Crystal  Space group  Case  Functional  PBEsol rms displacement of Sn along one axis at 298 K [Å]
Nb2Sn  Pnma  element: Sn  PBEsol, harmonic  0.066